DFT results

(01-12)-oriented InF3 surface, ligand transfer F* + GaCl3 → Cl* + GaFCl2, which hands Cl to a top In atom (originally bonded to 6 F), 1.17 nm² surface cell
functional: r²SCAN+rVV10
length of the new Cl-In bond in the product: 2.55 Å